When the (001) intermetallic YFeAl₄ surface (Pmma, orthorhombic) (t_film = 13.3 Å) is calculated with r2SCAN meta-GGA, the surface energy σ is 1.5 J/m^2. We ran r2SCAN meta-GGA on the (010) intermetallic FrPbBi surface (Imm2, orthorhombic) (t_film = 10.8 Å) and found that its surface energy σ is 0.2 J/m^2. We ran DFT (PBEsol) on a (110) slab of yttrium aluminum selenide (Y₄AlSe₂) (Cmcm, orthorhombic) (t_film = 7.6 Å) and found that its surface energy σ is 1.1 J/m^2. We ran MACE-MPA-0 (machine-learned potential) on the (100) intermetallic Co₇Cu surface (Imm2, orthorhombic) (t_film = 4.9 Å) and found that its surface energy σ is 2.4 J/m^2. We ran HSEsol on the (110) intermetallic YScPt₂ surface (Fm-3m, cubic) (t_film = 7.1 Å) (remark: doubtful: it includes the strain energy of another functional's geometry) and found that its surface energy σ is 1.2 J/m^2. We ran DFT (PBEsol) on the (100) surface of Zr4NiGe (I422) (9.7 Å film) and found that its surface energy σ is 2.2 J/m^2. When a (101) slab of ruthenium palladium silicide (Ru₄PdSi₅) (P4/mmm, tetragonal) (t_film = 11.4 Å) is calculated with r2SCAN meta-GGA, the surface energy σ is 2.2 J/m^2. We ran r2SCAN meta-GGA on the (110) surface of CaMg5Y4 (P4/mmm) (10.7 Å film) and found that its surface energy σ is 0.9 J/m^2. When the (001) surface of La2Sb (Pnma) (10.5 Å film) is calculated with r2SCAN meta-GGA, the surface energy σ is 0.8 J/m^2. When a (001) slab of iron silicide (Fe₁₃Si₂) (C2/m, monoclinic) (t_film = 14.0 Å) is calculated with r2SCAN meta-GGA, the surface energy σ is 2.7 J/m^2. When the (100) Rh₅Ge₂Si surface (Pbam, orthorhombic) (t_film = 13.4 Å) is calculated with HSE06 hybrid DFT (remark: doubtful: it includes the strain energy of another functional's geometry), the surface energy σ is 1.8 J/m^2. When the (100) K₂MgGeS₄ surface (C2, monoclinic) (t_film = 3.5 Å) is calculated with rMS-RPBEl (remark: doubtful: it includes the strain energy of another functional's geometry), the surface energy σ is 0.2 J/m^2. When the (001) surface of Gd2SCl4 (C2/c) (3.4 Å film) is calculated with MACE-MPA-0 (machine-learned potential), the surface energy σ is 0.4 J/m^2. We ran HSEsol on the (001) surface of Au6CuAl2 (Fmmm) (12.4 Å film) (remark: doubtful: it includes the strain energy of another functional's geometry) and found that its surface energy σ is 1.2 J/m^2. We ran DFT (PBEsol) on the (100) intermetallic Co₈Pt₃ surface (C2/m, monoclinic) (t_film = 3.9 Å) and found that its surface energy σ is 2.8 J/m^2. We ran optPBE-vdW on a (001) slab of copper manganese selenide (Cu₄MnSe₄) (I-42m, tetragonal) (t_film = 5.6 Å) (remark: doubtful: it includes the strain energy of another functional's geometry) and found that its surface energy σ is 0.6 J/m^2. We ran HSE06 hybrid DFT on the (11-20) Ti₄GaC₂Se surface (P-6m2, hexagonal) (t_film = 7.8 Å) (remark: doubtful: it includes the strain energy of another functional's geometry) and found that its surface energy σ is 2.2 J/m^2. We ran DFT (PBEsol) on a (100) slab of niobium palladium silicide (Nb₂PdSi₂) (P4/mbm, tetragonal) (t_film = 12.8 Å) and found that its surface energy σ is 2.6 J/m^2. We ran PET-OMat-S (machine-learned potential) on the (11-20) surface of SrAuBi (P63mc) (12.1 Å film) and found that its surface energy σ is 0.5 J/m^2. When a (101) slab of gold zinc germanide (Au₅Zn₄Ge) (P4/mmm, tetragonal) (t_film = 6.3 Å) is calculated with r2SCAN meta-GGA, the surface energy σ is 0.8 J/m^2. We ran vdW-DF2 on the (10-10) intermetallic Ag₃ZnAl₆ surface (P-3m1, trigonal) (t_film = 10.2 Å) (remark: doubtful: it includes the strain energy of another functional's geometry) and found that its surface energy σ is 0.5 J/m^2. When the (110) B2 ScZn surface (t_film = 7.0 Å) is calculated with DFT-LDA, the surface energy σ is 1.5 J/m^2. When the (100) Ag₂GaBO₄ surface (I-4, tetragonal) (t_film = 12.1 Å) is calculated with r2SCAN meta-GGA, the surface energy σ is 1.3 J/m^2. When the (001) rock-salt SrPo surface (t_film = 13.5 Å) is calculated with DFT-LDA (remark: doubtful: it includes the strain energy of another functional's geometry), the surface energy σ is 0.4 J/m^2.